First-principles data

With DFT-r2SCAN, we obtain for HfCoAs in Pnma a ΔEf of -0.8 eV per atom.